DFT (PBEsol) run on Zr₃AlN [Cmcm] finished: enthalpy of formation = -1.09 eV per atom
r2SCAN+D4 run on In2CdGa5Se6S2 [R3m], close pair (remark: doubtful: it includes the strain energy of another functional's geometry) finished: defect–defect interaction energy (negative if attractive) = -0.749 eV
DFT (PBEsol) run on MoCuAl₂ [P4/mmm] finished: bulk modulus K = 162 GPa
r2SCAN meta-GGA run on Mg₂GeSiN₄ [Pmn2₁], bismuth on the silicon site (Bi(Si)), 1 in every 4 substituted finished: substitutional energy = 6.58 eV